We ran transition-state theory on r2SCAN+rVV10 on the reaction O-H* + InMe3 → O-InMe2* + CH4 (first ligand exchange) on Si(100)-(2×1), with one OH and one H on each dimer, and every OH on the same side of the row (1.18 nm² cell) (remark: this method missed its lab check on barriers) and found that its log10 of the rate of crossing the barrier in s⁻¹ (from the gas at 1 Torr, per free site, 200 °C) is 4.1, its log10 of the rate of crossing the barrier in s⁻¹ (from the gas at 1 Torr, per free site, 300 °C) is 3.5, its log10 of the rate of crossing the barrier in s⁻¹ (from the gas at 1 Torr, per free site, 400 °C) is 3.1, its log10 of the rate constant of crossing the barrier in s⁻¹ (from the adsorbed state, 100 °C) is 6.8, its log10 of the rate constant of crossing the barrier in s⁻¹ (from the adsorbed state, 200 °C) is 8.3 and its log10 of the rate constant of crossing the barrier in s⁻¹ (from the adsorbed state, 300 °C) is 9.3.

We ran transition-state theory on ωB97M-V//r2SCAN+rVV10 on the etch step (*O)2Si(OH)2 + HF(g) → (*O)SiF(OH)2 + *OH (HF breaking the Si-O back bond) on amorphous SiO$_{2}$ surface bearing 4.1 OH per square nanometre (four-coordinate silicon site, initial bond distances to oxygen 1.60, 1.63, 1.64 and 1.64 Å, 1.45 nm² cell) (remark: r2SCAN+rVV10 missed its lab check on barriers; one patch of a glass that a learned potential made; one site of one small amorphous model; the surface is metastable, as it has a lower form) and found that its log10 of the rate of crossing the barrier in s⁻¹ (from the gas at 1 Torr, per free site, 250 °C) is -2.0, its log10 of the rate of crossing the barrier in s⁻¹ (from the gas at 1 Torr, per free site, 600 °C) is -0.1, its log10 of the rate constant of crossing the barrier in s⁻¹ (from the adsorbed state, 25 °C) is -5.6, its log10 of the rate constant of crossing the barrier in s⁻¹ (from the adsorbed state, 250 °C) is 2.1 and its log10 of the rate constant of crossing the barrier in s⁻¹ (from the adsorbed state, 600 °C) is 6.1.